Task: estimate the r2SCAN meta-GGA result for lanthanum silver zinc arsenide (La<sub>3</sub>Ag<sub>4</sub>Zn<sub>2</sub>As<sub>6</sub>) [P31m].
Answer: formation enthalpy -0.8 eV/atom

Q: What does r²SCAN+rVV10 give for Ca2Mg2RuO2 [I4/mmm]?
A: The formation enthalpy is -1.8 eV/atom.

Q: What does r2SCAN meta-GGA give for Mg<sub>8</sub>AlSi<sub>7</sub>As<sub>16</sub> [P-4]?
A: The formation enthalpy is -0.4 eV/atom.

Task: estimate the r²SCAN+rVV10 result for 4H-Ag [P6<sub>3</sub>/mmc].
Answer: formation enthalpy 0.0 eV/atom

Q: What does r2SCAN meta-GGA give for cubic pyrochlore Tb<sub>2</sub>Ge<sub>2</sub>O<sub>7</sub>?
A: The formation enthalpy is -2.9 eV/atom.

Q: What does r2SCAN meta-GGA give for Ba<sub>9</sub>Ge<sub>4</sub>O [I4/m]?
A: The formation enthalpy is -0.9 eV/atom.

Q: What does r2SCAN meta-GGA give for chalcopyrite CuAlTe<sub>2</sub>?
A: The formation enthalpy is -0.4 eV/atom.

Task: estimate the r2SCAN meta-GGA result for scandium vanadium carbide (Sc<sub>3</sub>V<sub>6</sub>C<sub>8</sub>) [R-3].
Answer: formation enthalpy -0.7 eV/atom

Q: What does r²SCAN+rVV10 give for barium gold oxide (Ba<sub>3</sub>AuO<sub>4</sub>) [I4/mmm]?
A: The formation enthalpy is -2.3 eV/atom.

Task: estimate the r2SCAN meta-GGA result for Sc<sub>7</sub>ZrNiCuGe<sub>6</sub> [P-1].
Answer: formation enthalpy -0.8 eV/atom

Q: What does r2SCAN meta-GGA give for Li8MgNi [P4/nmm]?
A: The formation enthalpy is 0.0 eV/atom.

Q: What does r2SCAN meta-GGA give for Ti2RuO6 [Pmma]?
A: The formation enthalpy is -2.6 eV/atom.

Task: estimate the r²SCAN+rVV10 result for Mg2Sc2SbN5 [P-1].
Answer: formation enthalpy -1.2 eV/atom

Q: What does r2SCAN meta-GGA give for Ti7Si3N9 [P3m1]?
A: The formation enthalpy is -1.6 eV/atom.

Task: estimate the r²SCAN+rVV10 result for ScIn22MoSe30S6 [Cm].
Answer: formation enthalpy -0.7 eV/atom

Q: What does GGA-PBEsol give for lanthanum zirconium titanium nitride (La<sub>3</sub>Zr<sub>4</sub>Ti<sub>2</sub>N<sub>9</sub>) [C2/m]?
A: The formation enthalpy is -1.7 eV/atom.

Q: What does r²SCAN+rVV10 give for Cs2AgAu2 [Cmce]?
A: The formation enthalpy is -0.2 eV/atom.

Task: estimate the r2SCAN meta-GGA result for hexagonal close-packed Re.
Answer: formation enthalpy 0.0 eV/atom

Task: estimate the HSEsol result for ordered AgAlTe<sub>0.5</sub>S<sub>1.5</sub> [C2].
Answer: formation enthalpy -0.8 eV/atom

Q: What does GGA-PBEsol give for tantalum tin nitride (Ta<sub>9</sub>Sn<sub>3</sub>N<sub>4</sub>) [P-31m]?
A: The formation enthalpy is -0.7 eV/atom.

Q: What does r2SCAN meta-GGA give for Li<sub>3</sub>Y<sub>7</sub>Ge<sub>2</sub>S<sub>8</sub> [P1]?
A: The formation enthalpy is -1.9 eV/atom.

Task: estimate the r²SCAN+rVV10 result for ordered TaPtIn<sub>0.75</sub>Ga<sub>0.25</sub> [P-43m].
Answer: formation enthalpy -0.5 eV/atom

Q: What does r2SCAN meta-GGA give for lead zirconium oxide (PbZr<sub>2</sub>O<sub>2</sub>) [I4/mmm]?
A: The formation enthalpy is -2.3 eV/atom.

Q: What does r²SCAN+rVV10 give for Mg<sub>12</sub>SbTe<sub>10</sub>I [Pmm2]?
A: The formation enthalpy is -1.0 eV/atom.